First-principles data

r2SCAN+rVV10 predicts that the band of the N-C stretch of CH3 bonded to N (mixed with the N-C stretch of CH2 bonded to C and N; skeletal bend at Hf bonded to three N and O; the higher in wavenumber of 2 such; 2 modes per cell) at the reacting site after the step O-H* + Hf(NEtMe)4 → O-Hf(NEtMe)3* + HNEtMe on OH/H-terminated Si(100)-(2×1) (one of each per dimer, all OH on the same side of the dimer row) (1.2 nm² supercell) (remark: the product may have lower forms) has an intensity-weighted mean harmonic frequency of 1162 1/cm.
DFT (PBEsol) predicts that the band of the bend of OH bonded to Si (mixed with the Si-O stretch of OH bonded to Si; motion of the slab's own bonds; the higher in wavenumber of 2 such; one mode per cell) at the reacting site before the step O-H* + Si2Cl6 → O-Si(SiCl3)Cl2* + HCl (SiCl3 = trichlorosilyl) on amorphous SiO2 with a surface OH density of 4.1 nm⁻² (1.5 nm² supercell) (remark: such values missed their lab check in r2SCAN+rVV10; one small patch, and a learned potential made the glass; less sure, as it couples to atoms that were held) has a harmonic frequency ω of 852 1/cm.